Simulation summary

Crystal, Symmetry, Case, Method, Result
HfZrO₄, Pc, "pair made of Si at the Hf position and a native O interstitial, polar orthorhombic phase, Hf and Zr in alternate (001) planes, charge +2, at a 4-fold site of O, C1 symmetry", PBEsol at r2SCAN's lattice, mean Si–O distance (defect Si to 3 O neighbours) 1.657 angstrom; shortest O–O bond length at the defect 1.456 angstrom; 2nd-shortest O-O bond length at the defect 1.464 angstrom
baddeleyite (ZrO₂), -, "pair made of Ca at the Zr position and Si at the Zr position, charge -2, C1 symmetry", RPBE at r2SCAN's lattice, mean Si–O distance (defect Si to 3 O neighbours) 1.660 angstrom
monoclinic HfO2, P21/c, "Si on Hf's site next to W on Hf's site, charge 0, C1 symmetry", PBEsol at r2SCAN's lattice, mean Si–O distance (defect Si to 3 O neighbours) 1.689 angstrom
α-Al₂O₃, -, "pair made of La at the Al position and Si at the Al position, charge -1, C1 symmetry", HSE06 at r2SCAN's lattice, mean Si–O distance (defect Si to 3 O neighbours) 1.698 angstrom